Calculated properties

- HfNb/ZrO2 stack: r2SCAN with HSE06 band edges (remark: a learned potential made the glass; doubtful) φ_Bp 4.12 eV
- Sr2PdO3(001) covered by Ir(111): r2SCAN+rVV10 with HSE06 band edges (remark: this method failed a lab check: a barrier's change between two metals on one substrate) φ_Bn 1.12 eV, φ_Bp 0.91 eV
- corundum-type Al2O3(01−12) covered by Sb(0001): r2SCAN+rVV10 interlayer distance at the interface 2.70 Å
- MgCu2(100) on top of MnF2(100): r2SCAN+rVV10 (remark: this method failed a lab check: work of separation) work of separation per unit area 1.30 J m-2